Compound & Symmetry & Case & Theory & Remark & Result \\
\hline
H-free amorphous silicon oxycarbide with 9 at.% C (Si$_{42}$C$_{10}$O$_{64}$ model) & - & reaction Si-O + HBr → Si-Br + H-O of one molecule with one Si-O bond, local environment of one bond selected as typical: 1.66 Å long, 3 O and 1 C on the attacked Si, 2 Si on the outgoing O, whose other bond lies at 129° to it, in the pre-reaction complex & r²SCAN+rVV10 & the glass is a bond-switching model & q$_{Bader}$(attacked Si) 3.14 e; net Bader charge on the departing O -1.64 e; Bader charge q of the Br from the incoming molecule -0.16 e; QTAIM charge of the transferred H atom 0.19 e \\
gas-phase ligand-exchange reaction TaH$_{2}$Br$_{3}$ + AlH$_{3}$ → TaH$_{3}$Br$_{2}$ + AlH$_{2}$Br & - & - & r²SCAN-D4//ωB97X-D3(BJ) & not checked against measurements & enthalpy of reaction at 298 K -1.0 kJ/mol \\
amorphous In-Zn oxide (In:Zn = 2:1) & - & In atom (neighbours O at 2.06, 2.07, 2.14, 2.19 and 2.23 Å; nearest metal Zn at 3.04 Å; 2.48 Å from the defect) at an O vacancy (charge +2; the missing O was bonded to 3 In; nearest metals In at 2.0 Å, In at 2.5 Å, In at 3.4 Å, In at 3.5 Å and In at 3.7 Å) & HSE06 ΔSCF on r²SCAN geometries & not checked against measurements; a learned potential made the glass; without the cell's charged background, about 0.2 eV higher per unit of positive charge & E$_{B}$(In 3d) − ⟨E$_{B}$(In 3d, defect-free film)⟩ 0.14 eV \\
the gas-phase dissociative ionization e⁻ + InCl2(hmds) → InCl2⁺ + hmds + 2 e⁻ & - & hmds: bis(trimethylsilyl)amido & PBE0-D3(BJ)//ωB97X-D3(BJ) & not checked against measurements & thermochemical threshold E$_{th}$(0 K) 11.33 eV \\
amorphous In-Ga-Zn oxide (In:Ga:Zn = 1:2:1) & - & O atom (neighbours Ga at 1.88 Å (which has 4 O), In at 2.07 Å (4 O), Zn at 2.09 Å (4 O), Ga at 2.11 Å (5 O); 2.47 Å from the defect) at an O vacancy (charge +2; the missing O was bonded to 2 In, 1 Ga and 1 Zn; nearest metals Ga at 2.1 Å, In at 2.3 Å, Zn at 2.6 Å, In at 3.1 Å and Zn at 3.3 Å) & r2SCAN & such values missed their lab check; a learned potential made the glass & ¹⁷O quadrupolar coupling constant C_Q 3.38 MHz; quadrupolar asymmetry 0.46 \\
Hf$_{0.75}$Zr$_{0.25}$O$_{2}$ (Pca2₁) doped with Si at 6.25% of the cation sublattice & - & no applied stress, random alloy modelled by one Hf$_{23}$Zr$_{7}$Si$_{2}$O$_{64}$ SQS, single-domain, axis convention: 1 the longest axis, 3 parallel to P on the fluorite-referenced branch & PBEsol & not checked against measurements; uncertain, as one strain is very soft & piezoelectric charge constant d33 -3.5 pm/V; piezoelectric charge constant d31 -7.0 pm/V; piezoelectric charge constant d32 -0.9 pm/V; piezoelectric charge constant d15 -12.9 pm/V; piezoelectric charge constant d24 11.4 pm/V \\
Pb_Al at the fcc Al Σ9 (221)[1$\bar{1}$0] symmetric tilt grain boundary & - & 80-site bicrystal, 5.6 Å wide at its narrowest, GBs every 14 Å, one Pb atom per 0.48 nm² of GB, strained along the GB normal at 0 K with lateral lattice constants fixed, ε = 0 at the pristine bicrystal length, positive = tensile & PBEsol & - & normal stress under 0% tensile strain -1.3 GPa; normal stress under 3% tensile strain 1.6 GPa; normal stress under 6% tensile strain 3.5 GPa; normal stress under 9% tensile strain 5.3 GPa; normal stress under 12% tensile strain 6.1 GPa \\
rutile SnO2 & P42/mnm & Ta on Sn's site next to a vacancy of Sn, charge -2, spin 1/2, about C1 symmetry, nucleus: Sn with 6 O at 2.02 to 2.08 Å, 2.07 Å from the atom with the most spin & DD-PBE0 on HSE06 geometries & - & ∫(ρ↑ − ρ↓) dV over the atom's Voronoi cell -0.007 electrons \\
rutile (titanium(IV) oxide) & - & tantalum atom occupying a titanium lattice site (Ta$_{\mathrm{Ti}}$), charge 0, spin 1/2, about C2v symmetry, nucleus: Ti with 6 O at 1.86 to 2.03 Å, 2.86 Å from the atom with the most spin, the higher in isotropic coupling's size of 2 such & DD-PBE0 on HSE06 geometries & the defect's images may have set the spin's place & ∫(ρ↑ − ρ↓) dV over the atom's Voronoi cell 0.100 electrons \\
pristine Rh(111) & - & intact adsorbed CH3, adsorption density 1.01 nm⁻² & r²SCAN on r²SCAN+rVV10 geometries & - & work function after adsorption 4.77 eV \\
second transition state in the aqueous oxidation of the Si-Si bond of SiH3-SiH3 (a cluster model of silicon) by HO2⁻ & - & 4 further explicit waters, etchant at 1 mol/L, multistep oxidation; at this point: Si-O forms, Si-Si breaks, O-O breaks and H transfer & ωB97M-V/SMD//B3LYP-D4 & - & Wiberg bond order (WBO) of the silicon–silicon bond to the leaving group 0.68; intrinsic atomic orbital (IAO) charge on the Si center 0.68 e; IAO partial charge of the leaving silicon atom 0.32 e \\
O on N's site near the interface of SiO2 on Si3N4 & - & 0.5 Å into the amorphous Si3N4 from interface 2, at a site bonded to 3 Si, Fermi level at the VBM of amorphous Si3N4, against O2 molecules and N2 molecules & r2SCAN & one site in one model; not checked against measurements & ΔE$_{f}$, charge state +1 -3.20 eV; ΔE$_{f}$, charge state 0 -1.68 eV; ΔE$_{f}$, charge state -1 0.43 eV \\
zircon-type hafnium(IV) silicate & - & titanium atom occupying a hafnium lattice site (Ti$_{\mathrm{Hf}}$), charge +1, spin 1/2, about C1 symmetry, nucleus: O with 1 Si at 1.61 Å, 1 Hf at 2.21 Å and 1 Ti at 2.23 Å, 2.5 Å from the atom with the most spin & r²SCAN on HSE06 geometries & in a test radical the isotropic part was over 25% off the all-electron value & ¹⁷O Fermi contact term -7.87 MHz; anisotropic ¹⁷O hyperfine coupling constant b (A∥ = a + 2b) -9.89 MHz \\
amorphous Ga-Zn mixed oxide with a molar Ga-to-Zn ratio of 2:1 & - & O atom (bonded to 2 Ga and 1 Zn; 2.07 Å from the defect) at interstitial H (charge +1; as a hydroxyl; nearest metals Ga at 2.5 Å, Ga at 2.6 Å, Ga at 2.7 Å, Zn at 2.9 Å and Ga at 2.9 Å) & r2SCAN & such values missed their lab check; a learned potential made the glass; includes a lasting rearrangement of the glass & ¹⁷O quadrupolar coupling constant C_Q 4.77 MHz; quadrupolar asymmetry 0.34 \\
Al substituting for Ni at the (101) twin boundary in MnP-type NiSi & - & one solute atom per 1.01 nm² & PBEsol & not checked against measurements; the fracture surfaces are metastable; may depend strongly on the coverage & Rice-Wang change in work of separation per solute atom, solute left in its as-cleaved position (negative if embrittling) -0.38 eV \\
RuAl(110)/FE-Hf$_{0.5}$Zr$_{0.5}$O$_{2}$(001) (Pca2_1)/RuAl(110) junction at zero bias (short circuit) & - & 8 cation planes thick, ordered alloy, CsCl-type RuAl strained to fit the film, abrupt single-domain model, polarization counted from cubic fluorite, with 1/2 H added for each outermost cation at its top interface & LDA on r²SCAN+rVV10 geometries & not checked against measurements; such voltages were far off in lab checks, mostly with the wrong sign & built-in potential at zero displacement field (top minus bottom electron barrier) 0.04 V \\
the gas-phase abstraction Cu(P(CH3)3)(acac) + CH3 → Cu(P(CH2)(CH3)2)(acac) + CH4 & - & acac: acetylacetonate & PW6B95-D3(BJ)//ωB97X-D3(BJ) & the same calculation in ωB97M-V missed its lab check on transition metals' reaction enthalpies & enthalpy of reaction at 298 K -36.0 kJ/mol \\
gaseous BCl(NMe2) & - & name: chloro(dimethylamido)boron & binary-encounter-Bethe (BEB) theory on Hartree-Fock orbitals with an ωB97M-V threshold & this method missed its lab check & maximum total electron ionization cross section σ$_{max}$ 12.3 Å² \\
uncoated TiN(100) substrate & - & ordered monolayer of the thiol C6HF5S (R-SH → RS* + ½ H2, R = pentafluorophenyl), 3.74 × 10¹⁴ molecules/cm², 2 per cell & optB88-vdW on rev-vdW-DF2 geometries & not checked against measurements & ΔE$_{rxn}$ per molecule (vs uncoated surface + gas, negative if favourable) -1.92 eV \\
monoclinic hafnium(IV) oxide & P2$_{1}$/c, monoclinic & barium–vacancy complex (Ba$_{\mathrm{Hf}}$–V$_{\mathrm{O}}$), charge -3, spin 1/2, on the O site with 3 Hf at a mean 2.08 Å, about C1 symmetry, nucleus: Hf with 7 O at 2.05 to 2.24 Å, 3.49 Å from the atom with the most spin & PBEsol on HSE06 geometries & hardly checked against measurements for such a metal; the orbital term is left out, and may be large; the isotropic part lacks core polarization & ¹⁷⁷Hf isotropic hyperfine parameter a$_{iso}$ 11.0 MHz; ¹⁷⁷Hf dipolar HFC A$_{dip}$ (A∥ = A$_{iso}$ + 2A_dip) 0.48 MHz \\
hydroxylated wurtzite ZnO(0001), with 5.6 bridging OH per nm² & - & surface Zn atom (bonded to 4 O, and to Cl of the adsorbate; 1.1 Å below the adsorbate-free surface's top heavy atom) beside intact adsorbed HfCl4, coverage 0.92 per nm² & r²SCAN ΔSCF on r²SCAN+rVV10 geometries & its lab check passed, but had no case like this; the slab has an unscreened polarization field; a bond of the surface opens & final-state contribution to the Zn 2p3/2 core-level shift relative to the substrate peak 0.23 eV \\
bixbyite diindium trioxide & - & magnesium–vacancy complex (Mg$_{\mathrm{In}}$–V$_{\mathrm{In}}$), 6-fold O-coordinated In site (mean distance 2.18 Å) and 6-fold O-coordinated In site (mean distance 2.19 Å), total magnetic moment 4 μB for q = +2 and 3 μB for q = +1 & r2SCAN & the same atoms are lower as another defect; one charge would lose its carrier to a band; the host itself traps this carrier about as well; this method missed its lab check & (2+/+) double donor level above the valence band -0.18 eV; (2+/+) double donor level below the conduction band 1.85 eV \\
Ti substituting for Mo at the coincidence interface of tetragonal MoSi2(110) with Si-terminated 3C-SiC(111) & - & substituting for Mo 1.3 Å from the interface plane, one solute atom per 0.71 nm², matched at 4:9 surface cells, rotated by 0.1°, SiC strained by -2% and -2.3% & r2SCAN & not checked against measurements; an idealized interface, with no sites tried inside the SiC & segregation energy E$_{seg}$ (zero: solute substituting in bulk MoSi$_{2}$, negative: bound) -0.14 eV \\
pseudomorphic Al0.25Ga0.75N on GaN(0001) & - & Ga atom (bonded to 3 N at 1.95 to 2.00 Å; 1.9 Å from the defect's centre; 6.1 Å into the GaN from the interface at the Ga face (0001) of GaN) at an N vacancy (charge 0; spin moment 1 μB; 6.2 Å into the GaN from the interface at the N face (000-1) of GaN) in a stack & PBEsol ΔSCF on HSE06 geometries & atoms' shifts narrowly missed their lab check; one small model of the interface; the alloy is an ordered stand-in & initial-state term of the Ga 2p XPS chemical shift, measured from the mean peak position within the GaN layer of the defect-free model 0.36 eV; core-hole screening term in the gallium 2p photoemission shift from the mean line inside the GaN before the defect is introduced -0.58 eV \\
initially clean, unterminated 4H-SiC(11$\bar{2}$0) after adsorbing 3.7 nm⁻² of I & - & periodic surface cell, 1.07 nm² in area & r²SCAN+rVV10 & from a provisional projection & initial-state average ICOHP of the back bonds to C left unbroken, for surface Si that gains 1 added I neighbours -8.46 eV; ICOHP_avg,after of retained Si–C back bonds for surface Si coordinated by 1 added I -7.24 eV \\
CO adsorbed on AlN(10-10), with one F on each top Al and one H on each top N & - & coverage 1.08 per nm², intact & HSE06-D3//r²SCAN+rVV10 & not checked against measurements & adsorption energy E$_{ads}$ (negative = exothermic) -0.28 eV \\
ZrSiO4 & I41/amd & Ta migration by the interstitial mechanism, path: the lowest for long-range travel along one line, charge +2 & HSE06 & not checked against measurements & migration energy barrier 0.30 eV; ΔV$_{m}$ (> 0 if the migration barrier rises under compression) 1.2 Å^3 \\
platinum & Fm$\bar{3}$m, cubic & Hf solute substituting for Pt at the edge dislocation with Burgers vector 1/2⟨110⟩, 1/2⟨110⟩(111) slip system, dislocation line along ⟨112⟩, one defect every 9.6 Å along the dislocation & PBEsol & the same calculation in r2SCAN missed its lab check in other metals & binding energy to the dislocation (positive = attractive) 0.37 eV \\
bilayer of α-In$_{2}$Se$_{3}$-type In$_{2}$Te$_{3}$, upper layer fourfold side up and lower layer fourfold side down, sliding from AbBcA BaCcB to AbBcA CbAaC stacking & - & stacking order: bottom → top, anions: uppercase & optB86b-vdW & not checked against measurements; a layer's own planes slip at some shifts, so it may keep its form only by symmetry & unit-cell parameter frozen at the single-layer value 4.336 Å; change in the potential step ΔV = V(vacuum above) − V(vacuum below) -126.2 mV; switchable 2D polarization (half the absolute change in out-of-plane dipole moment per unit area) 0.559 pC/m \\
c-ZnS:Cl (F-43m) with Cl_S on 6.25% of S sites, 1.6×10²¹ cm⁻³ & - & periodically doped with neutral impurities, r2SCAN cell parameters from before doping, excluding SOC & r2SCAN & the same calculation in HSE06 missed its lab check; the sampled k-points may miss some valleys & increase in the absorption threshold energy on adding the same number of electrons to the undoped host in jellium 1.297 eV; optical effective mass of the undoped host with the same number of electrons added in a jellium background 0.504 m_e; bare plasma energy of the jellium-doped host at the same electron density 2.09 eV \\
ordered Hf$_{0.5}$Zr$_{0.5}$O$_{2}$ & Pc, monoclinic & magnesium–nitrogen complex (Mg$_{\mathrm{Hf}}$–N$_{\mathrm{O}}$), polar orthorhombic phase, Hf and Zr in alternate (001) planes, charge +3, at a 3-fold site of O, C1 symmetry, local vibrational mode: the highest of 3 & PBEsol at r²SCAN's lattice & its lab check passed, but had no case like this & ν$_{harm}$ 1273 cm⁻¹ \\
shorted FeCAP made of (111)-oriented Pca21 HfO$_{2}$ and Ru(0001) electrodes & - & 6 cation planes thick, hcp Ru strained to fit the film, abrupt single-domain model, polarization counted from cubic fluorite, with 1/2 O added and 1/2 H added for each outermost cation at its top interface, at the bottom electrode & PBEsol on r²SCAN+rVV10 geometries & the same calculation in r2SCAN+rVV10 missed its lab check; includes any change in the interface's bonding & switching-induced shift of the electron injection barrier (P away from minus toward the electrode) -0.17 eV \\